With r²SCAN+rVV10, we obtain for TbOBr (R-3m) (temperature: 300) a lattice thermal conductivity in r2SCAN with dispersion forces at 300 K in the best direction of 17.5 W/(m K), a mean lattice thermal conductivity with one isotope of each element at 300 K by the Boltzmann equation in r2SCAN of 12.48 W/(m K), a share of the heat-carrying phonons' scattering that is by four-phonon collisions at 300 K by the Boltzmann equation in r2SCAN of 7 % and a free path beyond which half of the heat is carried at 300 K by the Boltzmann equation in r2SCAN of 53.5 nm.

Calculations on TaOBr2 (C2/m) (temperature: 300) with r²SCAN+rVV10 yield a lattice thermal conductivity in r2SCAN with dispersion forces at 300 K in the best direction of 14.3 W/(m K), a mean lattice thermal conductivity with one isotope of each element at 300 K by the Boltzmann equation in r2SCAN of 9.35 W/(m K), a share of the heat-carrying phonons' scattering that is by four-phonon collisions at 300 K by the Boltzmann equation in r2SCAN of 11 % and a free path beyond which half of the heat is carried at 300 K by the Boltzmann equation in r2SCAN of 28.2 nm.